Computed values

1. Co2FeIn (Fm-3m), on the lattice of Co2FeAl: DFT (PBEsol) magnetic moment 1.24 Bohr magnetons per atom
2. CdCoBr4, sheet, ε_biax = +2% in plane: DFT (PBE) magnetic moment 0.50 Bohr magnetons per atom
3. MgP2TiS6 (No. 5), using the MgP2TiSe6 cell parameters: PBE+D3(BJ) magnetic moment 0.20 Bohr magnetons per atom
4. Cr2PBr2I (No. 25): DFT (LDA) magnetic moment 1.00 Bohr magnetons per atom
5. CoNiCu (No. 5), (010) in-plane biaxial strain of -4.5%, no out-of-plane cell relaxation: AM05 magnetic moment 0.67 Bohr magnetons per atom
6. RbKV2F8 (No. 59): DFT (r2SCAN) magnetic moment 0.00 Bohr magnetons per atom
7. Mg16Fe12Hg (Cm): DFT (PBE) magnetic moment 0.43 Bohr magnetons per atom
8. MnGeO3 ilmenite, P = 10 GPa: hybrid DFT (HSE06) magnetic moment 0.00 Bohr magnetons per atom
9. Ni3Fe (I4/mmm): DFT (PBE) magnetic moment 1.14 Bohr magnetons per atom; vs experiment: Ni3Fe (Cu3Au type, Pm-3m): saturation moment per atom 1.2 μB (0 K, ordered state)
10. InCrO3 (No. 161), -1% (10-10) biaxial strain: DFT (PBE) magnetic moment 0.60 Bohr magnetons per atom
11. VTe2, sheet: DFT (PBEsol) (remark: doubtful) magnetic moment 0.19 Bohr magnetons per atom
12. double perovskite Ba2CoMoO6, P = 5 GPa: vdW-DF2 magnetic moment 0.30 Bohr magnetons per atom
13. TiFe3O6 (R3): DFT (LDA) magnetic moment 0.40 Bohr magnetons per atom
14. H4FeMnO4 (No. 10): DFT (LDA) (remark: not the ground state) magnetic moment 0.90 Bohr magnetons per atom
15. TaTi2VO8 (No. 8): DFT (PBE) magnetic moment 0.17 Bohr magnetons per atom
16. Nb2TiHfO8 (No. 47): DFT (PBE) magnetic moment 0.04 Bohr magnetons per atom